{"compound": "NaMoO3(OH)·H2O", "space_group": "P21", "method": "r2SCAN+rVV10", "energy of formation [eV/atom]": -1.65}